Computed values

compound, space group, method, E_form [eV per atom]
Mo2 Ru1, I4/mmm, PET-MAD-S 1.6 (machine-learned potential), 0.11